First-principles data

* BaOsCoO6 (space group P312), neutral hydrogen interstitial, 27-atom cell: PBEsol (remark: doubtful: the moment doesn't fit the electron count, so bands are partly filled on this k-mesh) net spin moment of the cell 3.879 μB, largest spin moment on one atom 0.733 μB
* Rb2PdH4 (space group I4/mmm), (100) surface, 15.0 Å film: r2SCAN surface energy 0.2 J/m2
* Ba2AgCu (space group Pmc21), lanthanum substitutional on barium (next to 4 Ag and 3 Cu), 1 in 16: PET-OMAD-S (machine-learned potential) substitution energy 0.2 eV
* ordered Ba0.75Ca0.25 (space group P-6m2), (11-20) surface, 8.4 Å film: HSEsol (remark: doubtful: a label or description may not fit the structure that was computed) work function 2.4 eV
* SrPtIn (space group P213), (001) surface, 3.5 Å film: HSE06 calculated band gap 0.0 eV
* CrFeCo4 (space group P-1): PBEsol+DMFT largest lasting moment of a d shell in the paramagnet 0.604 μB, largest instantaneous moment of a d shell 2.059 μB, mass enhancement of the quasiparticles 1.597
* Zr2RuGa8 (space group P4/mmm), Sn substituting for Ga (site 2 of 3), 1 in 32: TM (remark: doubtful: it includes the strain energy of another functional's geometry) substitution energy 0.5 eV
* LiTlCl4 (space group C2/m): HSE06+D3 mean spacing of the layers 5.976 Å
* ordered SnPtS0.5Se3.5 (space group Cm), two-dimensional structure, 2 layers: TASK (remark: doubtful) electron affinity 4.5 eV
* mu-phase Ta7Ni6: PBEsol bulk modulus 235 GPa
* Ti (space group P6/mmm), Si substituting for Ti (11-fold site), 1 in 36: r2SCAN+SOC substitution energy -1.1 eV
* TiSn3S6Se2 (space group C2), tellurium substitutional on selenium, 1 in 4: DD-PBE0+SOC calculated widest gap near the Fermi level 0.539 eV, calculated gap between filled and empty levels 0.539 eV
* Ti2CoPd (space group P4/mmm), (110) surface, 4.0 Å film: PBEsol+DMFT calculated band gap 0.0 eV
* Zr4AuAs (space group P4/mcc), Ti substituting for Zr, 1 in 16: GAM (remark: doubtful: it includes the strain energy of another functional's geometry) substitution energy 0.5 eV
* HfSi2 (space group P6222): r2SCAN density of states within about 0.2 eV of the Fermi level 0.329 states/eV per atom
* Na2AgCl3 (space group Fmmm): MACE-MPA-0 (machine-learned potential) shear modulus (Hill average) 11.84 GPa, Young's modulus (Hill average) 30.85 GPa, Poisson's ratio (Hill average) 0.303, longitudinal speed of sound in a polycrystal 3.646 km/s, transverse speed of sound in a polycrystal 1.937 km/s, elastic Debye temperature 227.2 K
* WV3Se8 (space group Cm): r2SCAN+rVV10 net moment 0.2 μB/atom
* Ca2CuGa3Al4 (space group C222), mercury substitutional on gallium (5-fold site), 1 in 9: r2SCAN density of states within about 0.4 eV of the Fermi level 0.253 states/eV per atom
* LiAuC2 (space group P-6m2), (11-20) surface, 5.6 Å film: PBEsol calculated band gap 1.3 eV
* La4Si3 (space group I-43d): MS0 (remark: doubtful: the average over energy may be far from the value at the Fermi level itself, and can even change the other way) density of states within about 0.4 eV of the Fermi level 0.400 states/eV per atom
* Ti6NiBi2 (space group P31m), neutral oxygen interstitial, 27-atom cell, from the pure elements: r2SCAN defect formation energy -4.2 eV
* Mg2La3Cd (space group Amm2): r2SCAN density of states within about 0.4 eV of the Fermi level 0.939 states/eV per atom
* In3Ga5NAs7 (space group P1): r2SCAN volume 21 Å³/atom
* TaSn3S6Se2 (space group Pm): mTASK density of states within about 0.4 eV of the Fermi level 0.144 states/eV per atom
* ordered BaMg2In1.5Ga0.5 (space group P-4m2): PBEsol (remark: doubtful: it relaxed to a cell whose proportions differ from the given one's by over 8%) density of states within about 0.4 eV of the Fermi level 0.640 states/eV per atom
* Pb2STe (space group R3m), (11-20) surface, 8.5 Å film: HISS electron affinity 3.3 eV
* YSi2 (space group P6/mmm), (10-11) surface, 7.8 Å film: HSE06 calculated band gap 0.0 eV; vs expt.: bulk YSi2 (phase not stated): band gap = 0 eV (metallic, no gap)
* Zr5Ru4Cu (space group P4/mmm): r2SCAN density of states within about 0.2 eV of the Fermi level 0.433 states/eV per atom
* Fe6PdNi5 (space group Cmmm), neutral iron vacancy (next to 4 Fe, 6 Ni and 2 Pd), 36-atom cell: r2SCAN+rVV10 density of states within about 0.4 eV of the Fermi level 0.624 states/eV per atom, spin polarisation near the Fermi level -56.83 %, largest spin moment on one atom 3.146 μB
* K2PdCd2Cl8 (space group C2/m): B1WC calculated band gap 3.3 eV
* NbSiSb (space group P4/nmm): HSE06 density of states within about 0.4 eV of the Fermi level 0.159 states/eV per atom
* ordered In0.4Ga0.6N (space group Cm), neutral nitrogen self-interstitial, 30-atom cell: PBEsol (remark: doubtful: it relaxed to a cell whose proportions differ from the given one's by over 8%) net spin moment of the cell 1.038 μB, largest spin moment on one atom 0.317 μB